Crystal & Space group & System & Functional & Remark & Result \\
\hline
InP & - & As substitutional on In (AsIn), charge state +1, 1 unpaired electron, free-carrier scattering neglected, defect concentration 1 × 10²⁰ cm⁻³ & PBEsol (partly with r2SCAN force constants) + T-matrix and Boltzmann transport & the same calculation in r2SCAN missed its lab check on dopants that give free carriers; leaves out scattering by the defect's spin or reorientation; from a small supercell, whose images affect the defect strongly & mean inverse phonon lifetime at 0.5 THz from the defect mass difference alone 0.0072 ns⁻¹; mean inverse phonon lifetime at 1 THz from the defect mass difference alone 0.16 ns⁻¹; mean inverse phonon lifetime at 1.5 THz from the defect mass difference alone 1.7 ns⁻¹; mean inverse phonon lifetime at 2 THz from the defect mass difference alone 13 ns⁻¹; mean inverse phonon lifetime at 3 THz from the defect mass difference alone 11 ns⁻¹ \\
bixbyite In$_2$O$_3$ & Ia$\bar{3}$ & Bi substitutional on In (BiIn), In(C2) site, q = +2, without phonon-carrier scattering, n$_{def}$ = 1e20 cm⁻³ & r2SCAN + T-matrix and Boltzmann transport & this method missed its lab check on dopants that give free carriers & mean inverse phonon lifetime at 0.5 THz from the defect mass difference alone 0.011 ns⁻¹; mean inverse phonon lifetime at 1 THz from the defect mass difference alone 0.20 ns⁻¹; mean inverse phonon lifetime at 1.5 THz from the defect mass difference alone 1.3 ns⁻¹; mean inverse phonon lifetime at 2 THz from the defect mass difference alone 6.5 ns⁻¹; mean inverse phonon lifetime at 3 THz from the defect mass difference alone 35 ns⁻¹; mean inverse phonon lifetime at 4 THz from the defect mass difference alone 32 ns⁻¹ \\
β-Ga$_2$O$_3$ & - & Rh substitutional on Ga (RhGa), Ga(oct) site, charge state 0, [defect] = 1 × 10²⁰ cm⁻³ & HSE06 (partly with r2SCAN force constants) + T-matrix and Boltzmann transport & the same calculation in r2SCAN missed its lab check & mean inverse phonon lifetime at 1.5 THz from the defect mass difference alone 0.11 ns⁻¹; mean inverse phonon lifetime at 2 THz from the defect mass difference alone 0.46 ns⁻¹; mean inverse phonon lifetime at 3 THz from the defect mass difference alone 3.9 ns⁻¹; mean inverse phonon lifetime at 4 THz from the defect mass difference alone 17 ns⁻¹; mean inverse phonon lifetime at 6 THz from the defect mass difference alone 10 ns⁻¹ \\
ZnInGaO4 & R3m & B on O's site, ordered model, (3 Ga + 1 Zn)-coordinated O site, charge +3, B relaxed off the site, like an interstitial beside a vacancy, no free-carrier scattering, 1e20 defects/cm³ & r2SCAN + T-matrix and Boltzmann transport & this method missed its lab check on dopants that give free carriers; the real, disordered material conducts heat much less well; its structure depends on the supercell's size & mean inverse phonon lifetime at 0.5 THz from the defect mass difference alone 3.2e-05 ns⁻¹; mean inverse phonon lifetime at 1 THz from the defect mass difference alone 0.00050 ns⁻¹; mean inverse phonon lifetime at 1.5 THz from the defect mass difference alone 0.0027 ns⁻¹; mean inverse phonon lifetime at 2 THz from the defect mass difference alone 0.0060 ns⁻¹; mean inverse phonon lifetime at 3 THz from the defect mass difference alone 0.032 ns⁻¹; mean inverse phonon lifetime at 4 THz from the defect mass difference alone 0.068 ns⁻¹ \\
wurtzite ZnO & P63mc & Pd on Zn's site, charge +1, 3 unpaired electrons, no free-carrier scattering, 1e20 defects/cm³ & HSE06 (partly with r2SCAN force constants) + T-matrix and Boltzmann transport & the same calculation in r2SCAN missed its lab check on dopants that give free carriers; leaves out scattering by the defect's spin or reorientation; the longest shear waves are probably too slow & mean inverse phonon lifetime at 0.5 THz from the defect mass difference alone 0.0044 ns⁻¹; mean inverse phonon lifetime at 1 THz from the defect mass difference alone 0.072 ns⁻¹ \\
wurtzite AlN & P63mc & Cr on Al's site, neutral, 3 unpaired electrons, 1e20 defects/cm³ & HSE06 (partly with r2SCAN force constants) + T-matrix and Boltzmann transport & the same calculation in r2SCAN missed its lab check; leaves out scattering by the defect's spin or reorientation; from a small supercell, whose images affect the defect strongly; the force constants are rough & mean inverse phonon lifetime at 2 THz from the defect mass difference alone 0.11 ns⁻¹; mean inverse phonon lifetime at 3 THz from the defect mass difference alone 0.65 ns⁻¹; mean inverse phonon lifetime at 4 THz from the defect mass difference alone 2.7 ns⁻¹; mean inverse phonon lifetime at 6 THz from the defect mass difference alone 37 ns⁻¹; mean inverse phonon lifetime at 8 THz from the defect mass difference alone 47 ns⁻¹; mean inverse phonon lifetime at 12 THz from the defect mass difference alone 37 ns⁻¹ \\